{"compound": "zircon-type HfSiO4", "system": "F_O defect, charge 0, spin 1/2, about Cs symmetry, nucleus: O with 1 Si at 1.65 Å and 2 Hf at 2.15 to 2.18 Å, 2.65 Å from the atom with the most spin", "method": "PBEsol on HSE06 geometries", "remark": "this charge is never the stable one", "isotropic ¹⁷O HFCC [MHz]": -64.9, "¹⁷O dipolar hyperfine coupling T (A∥ = a_iso + 2T) [MHz]": -10.1, "integrated spin magnetization in the atom's Voronoi volume [electrons]": 0.079}
{"compound": "amorphous HfO2 with 6.7 OH per nm²", "system": "reaction O-H* + HfI4 → O-HfI3* + HI at a full inhibitor layer of aniline (bound by aniline + OH* → C6H6N* + H2O; 4.2 per nm²), less one molecule per cell,, 1.19 nm² cell", "method": "r2SCAN+rVV10", "remark": "not checked against measurements; one patch of a glass that a learned potential made", "TS energy relative to separated reactants [eV]": 0.33, "ΔE‡ (from the adsorbed state) [eV]": 1.02, "ETS(inhibited) − ETS(uninhibited), each at its best site [eV]": 2.47, "energy of the adsorbed products relative to the separated reactants [eV]": -0.35, "reaction energy from the separated reactants to the separated products [eV]": -1.07}
{"compound": "Ti(CH3CH(CH3)O)4 adsorbed on Si-terminated C49-TiSi2(021) (axes a < c < b)", "method": "detailed balance with unit sticking on rev-vdW-DF2", "remark": "this method missed its lab check on binding energies", "log10(kd/s⁻¹) for desorption at 200 °C": 2.6, "log10(kd/s⁻¹) for desorption at 300 °C": 5.9, "log10(kd/s⁻¹) for desorption at 400 °C": 8.1}
{"compound": "wurtzite BeO", "space_group": "P63mc", "method": "GGA-PBEsol", "Be self-force constant along the softest principal axis [eV/Å²]": 16.0, "on-site force constant of Be along the intermediate principal axis [eV/Å²]": 17.0, "on-site spring constant k_max of beryllium in the direction of greatest stiffness [eV/Å²]": 17.0}
{"compound": "amorphous multicomponent oxide with In, Ga and Zn cations in a mole ratio of 1:3:6", "system": "Ga atom (with a share of the trapped electrons; neighbours O at 1.82, 1.90 and 1.91 Å; nearest metal Ga at 2.35 Å; 6.42 Å from the defect) at interstitial H (charge -1; as a hydroxyl; nearest metals Zn at 2.3 Å, Zn at 2.4 Å, Ga at 2.4 Å, Zn at 2.7 Å and Zn at 2.9 Å)", "method": "r²SCAN", "remark": "such values missed their lab check; a learned potential made the glass; metals trap two of the electrons, and in HSE06 such forms are almost never as stable as charge +1", "C_Q (e²qQ/h) of ⁷¹Ga [MHz]": -23.0, "asymmetry ηQ of the quadrupole coupling tensor": 0.53}
{"compound": "reaction SiHN(C(CH3)(NCH3))(CH3)* → SiN(C(CH3)(NCH3))(CH3)* + H* on Sc/Si-terminated ScSi(010) (axes c < a < b)", "method": "RPBE//rev-vdW-DF2", "remark": "the program warned about an electronic state", "activation barrier relative to the adsorbed reactant [eV]": 0.44}
{"compound": "gas-phase reaction SiF3(NHMe) → SiF3 + NHMe", "method": "a collision-limit estimate on r2SCAN-D4//PBE0-D3(BJ)", "remark": "not checked against measurements", "upper bound on log10(k∞/s⁻¹) at 200 °C": -29.2, "upper bound on log10(k∞/s⁻¹) at 300 °C": -20.8, "upper bound on log10(k∞/s⁻¹) at 400 °C": -15.0}
{"compound": "amorphous InGaZnO4 of low density (5.24 g/cm³)", "system": "O atom (bonded to 2 In and 1 Ga; 2.75 Å from the defect) at interstitial H (charge -1; as H on metal; nearest metals Zn at 1.6 Å, In at 2.0 Å, Ga at 2.9 Å, Ga at 3.1 Å and In at 3.3 Å)", "method": "r²SCAN", "remark": "not checked against measurements; a learned potential made the glass; usually not the lowest form at this charge; without the cell's charged background, about 0.2 eV higher per unit of positive charge; with the core hole its sign may differ", "initial-state O 1s core-level shift (CLS) from the mean O binding energy in the defect-free film [eV]": -0.55, "initial-state oxygen 1s core-electron binding energy minus that of the same atom without the defect [eV]": -0.15}
{"compound": "Ru(0001) with one hcp-bound O atom per four top-layer Ru atoms (2×2 periodicity)", "system": "Br atom (bonded to Hf, and to 3 Ru of the surface; one of 2 alike) of intact adsorbed HfBr4, adsorbate coverage of 0.99 per nm²", "method": "RPBE ΔSCF on r2SCAN+rVV10 geometries", "remark": "its lab check passed, but had no case like this; partly dissociated, with a bond stretched by over 18%; a bond of the surface opens", "Br 3d5/2 BE (vs. EF, one-point calibration to experiment) [eV]": 69.43}
{"compound": "bare Co(0001) surface", "system": "ordered monolayer of the phosphonic acid C11H25O4P (R-PO(OH)2 → RPO3H* + ½ H2, R = 11-hydroxyundecyl), 4.76 molecules/nm², 1 per cell", "method": "optB88-vdW on rev-vdW-DF2 geometries", "remark": "not checked against measurements; uncertain by about 0.2 μB", "spin moment change Δms of the FM slab on coating [μB per molecule]": 0.0}
{"compound": "gas-phase dissociative electron attachment e⁻ + SiCl3(OSiMe3) → SiCl3⁻ + OSiMe3", "method": "PBE0-D3(BJ)//ωB97X-D3(BJ)", "remark": "not checked against measurements", "reaction threshold energy from thermochemistry at 0 K [eV]": 2.83}
{"compound": "H_i in an m-HfO2(010) stack with Mo(110) electrodes on both sides", "system": "1.2 angstrom from the electrode's outer atomic plane at interface no. 1, 9.4×10¹³ per square centimetre", "method": "HSE", "remark": "one site in one model", "number of electrons transferred from the defect to the electrode (Bader)": -0.39, "qB(H), the net Bader charge [e]": -0.54}